First-principles data

scission of surface-bound CHC(C)NCCHN into surface-bound CHC(C)N and CCHN on the Co/Si termination of CoSi₂(110) by rev-vdW-DF2 → stretched N-C bond length in the TS geometry (bond breaking) 1.81 angstrom, modulus of the imaginary harmonic frequency of the transition structure on a rigid slab 381 cm^-1, net charge on the adsorbate at the saddle point (Bader partitioning) -4.57 e, ZPE(TS) − ZPE(reactant state) -0.09 eV